Computed values

PBEsol ΔSCF on r²SCAN+rVV10 geometries predicts that adsorbate-free CoSi2(111) cut to expose an intact Si-Co-Si sandwich layer (remark: its lab check passed, but had no case like this) has a core-level Si 2p3/2 binding energy (interior line, in the bulk, from the Fermi level, calibrated to one measured line) of 99.58 eV. PBE0-D4//rev-vdW-DF2 gives solid Ti(C6H10NO2)2(OtBu)2 (C6H10NO2 has SMILES CC([O-])=CC(=O)N(C)C) (molecular crystal, space group C2/c, Z = 2 in the primitive cell) (remark: the same calculation in rev-vdW-DF2 missed its lab check on differences between like compounds) a static sublimation energy (no vibrations) of 130.8 kJ/mol, a sublimation enthalpy at 298 K (estimated as the static energy minus 2RT) of 125.8 kJ/mol and a D4 dispersion part of the static sublimation energy of 140.9 kJ/mol. RPBE//rev-vdW-DF2 predicts that the reaction C2H2* → CHC* + H* on Mo(110) precovered with 10.7 O per nm² (1.12 nm² cell) (remark: the layer has a lower arrangement that the search missed; the layer rearranges into a higher form than its reference, and a lower one may exist; any barrier to entering the layer is left out) has an energy of the transition state relative to the gas-phase reactant of -1.02 eV. HSE06-D3(BJ)//r²SCAN+rVV10 gives the reaction Ge2H6(g) + H* → GeH3* + GeH4(g) (exchange with a surface group; the two bonds swap partners) at a surface Si atom on H-covered Si(001)-2×1, strained by −3.0% in its plane (lateral cell area of 2.22 nm²) (remark: not checked against measurements; a lower path may exist) an activation barrier (from the adsorbed state) of 2.72 eV, a transition-state energy (relative to the separated reactants) of 2.23 eV, a reverse barrier (from the adsorbed products) of 2.74 eV and an overall barrier (largest rise from any state to a later one, desorption included) of 2.72 eV. rev-vdW-DF2 on r²SCAN+rVV10 geometries gives one CO molecule in amorphous silicon oxycarbide with 9% C and no H (modelled as Si42C10O64) (at one cell's bottleneck, in a ring of 9 Si and 9 O atoms, centred 2.43 Å from the nearest atom of the undisturbed glass, closest contact C to O 2.55 Å) (remark: not checked against measurements; the glass is a bond-switching model; for the intact gas, which may also react with the glass) a barrier to permeation (highest point of the easiest path through the glass, relative to the free gas) of 0.35 eV and a barrier to diffusion (highest point of the easiest path through the glass, relative to the lowest site) of 0.65 eV. r²SCAN+rVV10 gives a substrate-free Hf0.5Zr0.5O2 film 5 cation layers thick, cut parallel to the (101) plane of the tetragonal P42/nmc crystal (1 HCl adsorbed on each side of the slab per 45 Å² cell, Hf and Zr on alternating planes, indexed to a 3.6 × 3.6 × 5.2 Å bulk cell) (remark: not checked against measurements) a surface stress along the cell's 7.16 Å edge (positive if tensile) of 2.55 N/m, a surface stress perpendicular to the cell's 7.16 Å edge (positive if tensile) of 3.79 N/m and a magnitude of the shear surface stress along the cell's 7.16 Å edge of 0.16 N/m. r²SCAN+rVV10 gives lanthanum and tantalum co-doped ZrO2, antipolar orthorhombic phase (Pbca), at 6.25% and 6.25% of cation sites, respectively (relaxed lattice parameters and positions (zero stress), one Zr28La2Ta2O64 SQS, no configurational averaging) (remark: not checked against measurements) a calculated band gap (counting any defect levels) of 4.01 eV. r²SCAN on r²SCAN+rVV10 geometries predicts that a surface O atom (bonded to Ga and 2 In; 2.9 Å below the adsorbate-free surface's top heavy atom) beside reacted InEt3 (split into C4H10In (on O) and C2H5 (on In)) on clean a-InGaZnO4 slab (adsorbate coverage of 0.86 per nm²) (remark: one small patch, and a learned potential made the glass; other products may be lower) has a Bader charge of O (ground state) of -1.26 e and a Bader charge of O (with the core hole, counting its charge) of -0.79 e. PBEsol gives Co at the Ga position (Co_Ga) in zincblende GaP (-1 charge state with 3 unpaired e⁻) (remark: its small supercell probably lowers the symmetry) an on-site force constant of Co (softest direction) of 11.7 eV/Å², an on-site force constant of Co (intermediate direction) of 12.0 eV/Å² and an on-site force constant of Co (stiffest direction) of 12.0 eV/Å². optB88-vdW//r²SCAN+rVV10 gives bis(cyclopentadienyl)ruthenium adsorbed on amorphous Si3N4 with 4.3×10¹⁴ cm⁻² NH2 and 4.3×10¹⁴ cm⁻² NH (slab cell with a surface area of 1.16 nm²) (remark: not checked against measurements; one patch of a glass that a learned potential made; the slab has a lower form) a molecular adsorption energy (negative if bound) of -0.90 eV. HSE06 gives oxygen vacancy (V_O) close to the interface between amorphous SiO2 and amorphous InGaZnO4 (model 2) (5.5 Å from interface 2 in a-InGaZnO4, coordinated by 3 Ga and 1 In) (remark: one site in one model; not converged with the cell's size; a lower structure may be missing; this method missed its lab check) an effective correlation energy U (charge +1) of -0.96 eV. transition-state theory on HSE06-D3(BJ)//r²SCAN+rVV10 predicts that the reaction O-Si(SiCl3)Cl2* + H2O → O-Si(SiCl3)Cl(OH)* + HCl (co-reactant's ligand exchange; following O-H* + Si2Cl6 → O-Si(SiCl3)Cl2* + HCl; the grafted Si is bonded to one O of the surface; SiCl3 = trichlorosilyl) on α-cristobalite SiO2(101) with 4.9 single silanols per nm² (1.63 nm² cell) (remark: r2SCAN+rVV10 missed its lab check on barriers) has a log10 of the rate of crossing the barrier in s⁻¹ (from the gas at 1 Torr, per free site, 100 °C) of 1.5, a log10 of the rate of crossing the barrier in s⁻¹ (from the gas at 1 Torr, per free site, 200 °C) of 1.6, a log10 of the rate of crossing the barrier in s⁻¹ (from the gas at 1 Torr, per free site, 300 °C) of 1.7, a log10 of the rate of crossing the barrier in s⁻¹ (from the gas at 1 Torr, per free site, 400 °C) of 1.8, a log10 of the rate constant of crossing the barrier in s⁻¹ (from the adsorbed state, 100 °C) of 4.8 and a log10 of the rate constant of crossing the barrier in s⁻¹ (from the adsorbed state, 200 °C) of 6.4.